Simulation summary

Calculations on half-Heusler CoTiSb (-2% uniaxial strain along [110]) with r2SCAN-L yield a volume of 17 Å³/atom.

With WC, we obtain for CaAgGaAl2 (I4mm) a volume of 20 Å³/atom.

With LDA+U, we obtain for CoPt3O6 (Cmmm) (at 8 GPa) (remark: not the ground state) a volume of 10 Å³/atom.

Calculations on SnZnCu₂Se₃S (Cm, No. 8) with PET-OMat-S (machine-learned potential) yield a volume of 23 Å³/atom.

With MS1, we obtain for LaSr₂NaSe₄ (P2/m, No. 10) (-1% biaxial strain in the (001) plane) a volume of 29 Å³/atom.

Calculations on BaCaFe (P21/m) with PBEsol yield a volume of 34 Å³/atom.

Calculations on WRe2S5Te (P3m1) with r2SCAN+D3(BJ) yield a volume of 19 Å³/atom.

With r²SCAN, we obtain for HfMnN₂ (P3m1, No. 156) (remark: doubtful: a missing or small moment may come from starting with too little spin, or none) a volume of 11 Å³/atom.